RbNiRe2O8 (P-3) / r²SCAN / magnetic moment: 0.08 μB per atom
rock-salt NbC, +2.25% biaxial strain in the (001) plane, other dimensions held / GGA-PBE (remark: without LO-TO splitting) / highest zone-center phonon: 520 cm⁻¹; vs experiment: unstrained NbC (Fm-3m): zone-centre TO phonon = 17 THz, or 567 cm⁻¹ (zone-centre optical mode, TO and LO not distinguished)
trigonal FeAlNAs (P3m1) / GGA-PBE (remark: not the ground state) / density of states within about 0.2 eV of the Fermi level: 0.819 states/eV per atom / mean Fermi velocity: 2.947 10⁵ m/s / spin polarisation near the Fermi level: -47.43 % / largest spin moment on one atom: 3.207 μB
rhombohedral ordered Ge$_{0.3}$Si$_{0.7}$ (R3m), +1.6% biaxial strain in the (010) plane / GFN1-xTB (tight binding) / hole mass (harmonic mean over directions): 0.216 m_e / energy relative to the unstrained cell: 5.541 meV/atom / mean in-plane stress, positive in tension: 2.426 GPa
LiBS2 (P3m1) / GGA-PBEsol / hole mass (harmonic mean over directions): 0.890 m_e
Fe3Co2Ni (P4/mmm), +1% biaxial strain in the (100) plane, other dimensions held / EAM (force field) / energy relative to the unstrained cell: 2.420 meV/atom / mean in-plane stress, positive in tension: 3.336 GPa
trigonal HfGeO$_{4}$ (P321), at 0.5 GPa / r²SCAN (remark: doubtful) / hole mass (harmonic mean over directions): 3.535 m_e
monoclinic CoAgAl$_{5}$ (Cm) / MACE-MPA-0 (machine-learned potential) / volume: 15.2 Å³ per atom